Calculated properties

| Formula | Method | Remark | Result |
|---|---|---|---|
| glassy ZrO$_2$-La$_2$O$_3$-HfO$_2$-SiO$_2$ (15.6 mol% La$_2$O$_3$, 13.9 mol% HfO$_2$ and 5.8 mol% SiO$_2$, balance ZrO$_2$) | r2SCAN+rVV10 | a learned potential made the glass | density ρ 5.965 g/cm3; elastic modulus 107 GPa; mean cationic coordination number ⟨CN⟩ 6.46; avg. bond length 2.228 angstrom; formation energy per atom -3.68 eV per atom |
| glassy Si$_{0.41}$B$_{0.24}$Al$_{0.18}$La$_{0.17}$O$_{1.3}$N$_{0.27}$ | r2SCAN+rVV10 | a learned potential made the glass | density ρ 3.311 g/cm3; elastic modulus 81.6 GPa; mean cationic coordination number ⟨CN⟩ 4.30; avg. bond length 1.890 angstrom; formation energy per atom -2.72 eV per atom |
| glassy Sb$_{55}$Te$_{45}$ | r2SCAN with HSE06's shift | a learned potential made the glass | n(1550 nm) 5.836 |
| glassy Hf$_{0.77}$Zr$_{0.15}$Si$_{0.08}$O$_2$ | r2SCAN | a learned potential made the glass | static dielectric constant ε$_0$ 18.6 |
| glassy HfO$_2$-SiO$_2$-ZrO$_2$ (19 mol% SiO$_2$ and 13 mol% ZrO$_2$, balance HfO$_2$) | r2SCAN with HSE06's shift | a learned potential made the glass | calculated optical gap E$_{opt}$ from Tauc extrapolation 5.64 eV; n(633 nm) 1.977 |
| glassy La$_2$O$_3$/ZrO$_2$-doped SiO$_2$ (14.3 mol% La$_2$O$_3$ and 6.9 mol% ZrO$_2$) | r2SCAN | a learned potential made the glass | static dielectric constant ε$_0$ 9.76 |
| amorphous Ge43S57 | r2SCAN+rVV10 | a learned potential made the glass | density ρ 3.316 g/cm3; elastic modulus 30.4 GPa; mean coordination number 2.83; avg. bond length 2.291 angstrom; formation energy per atom -0.218 eV per atom |
| melt-quenched amorphous Fe$_{67}$B$_{24}$Si$_9$ | r2SCAN | a learned potential made the glass | density ρ 6.922 g/cm3; mean coordination number 11.9; avg. bond length 2.436 angstrom; formation energy per atom -0.0452 eV per atom |
| glassy Te$_{45}$Ge$_{42}$As$_{13}$ | r2SCAN | a learned potential made the glass | static dielectric constant ε$_0$ 27.1 |
| glassy HfO$_2$-Al$_2$O$_3$-ZrO$_2$-TiO$_2$ (25.3 mol% ZrO$_2$, 14.9 mol% Al$_2$O$_3$ and 8 mol% TiO$_2$, balance HfO$_2$) | r2SCAN with HSE06's shift | a learned potential made the glass | calculated optical gap E$_{opt}$ from Tauc extrapolation 4.35 eV; n(633 nm) 2.072 |
| glassy SiO$_2$/SnO$_2$-doped In$_2$O$_3$ (10.7 mol% SiO$_2$ and 10.7 mol% SnO$_2$) | r2SCAN+rVV10 | a learned potential made the glass | density ρ 6.590 g/cm3; elastic modulus 104 GPa; mean cationic coordination number ⟨CN⟩ 5.55; avg. bond length 2.133 angstrom; formation energy per atom -1.86 eV per atom |
| glassy Se$_{66}$Ge$_{25}$Si$_9$ | r2SCAN with HSE06's shift | a learned potential made the glass | n(1550 nm) 2.344 |
| amorphous Si63Al37 oxynitride with 24% N | r2SCAN+rVV10 | a learned potential made the glass | density ρ 2.685 g/cm3; elastic modulus 129 GPa; mean cationic coordination number ⟨CN⟩ 4.09; avg. bond length 1.721 angstrom; formation energy per atom -2.51 eV per atom |
| glassy ZrO$_2$-TiO$_2$-Ta$_2$O$_5$-SiO$_2$ (23.2 mol% TiO$_2$, 11 mol% SiO$_2$ and 10.5 mol% Ta$_2$O$_5$, balance ZrO$_2$) | r2SCAN+rVV10 | a learned potential made the glass | density ρ 5.342 g/cm3; elastic modulus 109 GPa; mean cationic coordination number ⟨CN⟩ 5.90; avg. bond length 2.027 angstrom; formation energy per atom -3.38 eV per atom |
| glassy SiO$_2$-Ta$_2$O$_5$-TiO$_2$-ZrO$_2$ (24.1 mol% TiO$_2$, 20.5 mol% Ta$_2$O$_5$ and 12 mol% ZrO$_2$, balance SiO$_2$) | r2SCAN | a learned potential made the glass | static dielectric constant ε$_0$ 11.4 |
| glassy S$_{56}$Ge$_{44}$ | r2SCAN | a learned potential made the glass | static dielectric constant ε$_0$ 12.6 |
| glassy SnO$_2$-Ga$_2$O$_3$-WO$_3$-ZnO (15.1 mol% WO$_3$, 9.7 mol% ZnO and 7.5 mol% Ga$_2$O$_3$, balance SnO$_2$) | r2SCAN+rVV10 | a learned potential made the glass | density ρ 6.308 g/cm3; elastic modulus 100 GPa; mean cationic coordination number ⟨CN⟩ 5.42; avg. bond length 2.007 angstrom; formation energy per atom -1.83 eV per atom |
| glassy In$_2$O$_3$-SnO$_2$-Al$_2$O$_3$ (30.5 mol% SnO$_2$ and 12.7 mol% Al$_2$O$_3$, balance In$_2$O$_3$) | r2SCAN | a learned potential made the glass | static dielectric constant ε$_0$ 14.9 |
| glassy Se$_{59}$Ga$_{30}$As$_{11}$ | r2SCAN with HSE06's shift | a learned potential made the glass; this method failed a lab check: Tauc gap, between like materials | calculated optical gap E$_{opt}$ from Tauc extrapolation 1.66 eV |
| glassy La$_2$O$_3$-SiO$_2$-HfO$_2$ (30.7 mol% La$_2$O$_3$ and 27.5 mol% HfO$_2$, balance SiO$_2$) | r2SCAN with HSE06's shift | a learned potential made the glass | calculated optical gap E$_{opt}$ from Tauc extrapolation 5.91 eV; n(633 nm) 1.895 |
| glassy ZnO-In$_2$O$_3$-Ga$_2$O$_3$-ZrO$_2$ (24.6 mol% In$_2$O$_3$, 16.2 mol% Ga$_2$O$_3$ and 8.5 mol% ZrO$_2$, balance ZnO) | r2SCAN+rVV10 | a learned potential made the glass | density ρ 5.994 g/cm3; elastic modulus 103 GPa; mean cationic coordination number ⟨CN⟩ 4.89; avg. bond length 2.045 angstrom; formation energy per atom -1.89 eV per atom |
| glassy Al$_2$O$_3$-SiO$_2$-TiO$_2$-BaO (30.7 mol% Al$_2$O$_3$, 14.4 mol% TiO$_2$ and 9.2 mol% BaO, balance SiO$_2$) | r2SCAN with HSE06's shift | a learned potential made the glass | calculated optical gap E$_{opt}$ from Tauc extrapolation 4.88 eV; n(633 nm) 1.669 |
| glassy In$_2$O$_3$-Ga$_2$O$_3$-SnO$_2$-ZnO (15.5 mol% SnO$_2$, 12.1 mol% ZnO and 10.3 mol% Ga$_2$O$_3$, balance In$_2$O$_3$) | r2SCAN+rVV10 | a learned potential made the glass | density ρ 6.557 g/cm3; elastic modulus 108 GPa; mean cationic coordination number ⟨CN⟩ 5.37; avg. bond length 2.111 angstrom; formation energy per atom -1.79 eV per atom |
| glassy Si$_{0.63}$Y$_{0.25}$Al$_{0.12}$O$_{1.25}$N$_{0.37}$ | r2SCAN | a learned potential made the glass | static dielectric constant ε$_0$ 9.21 |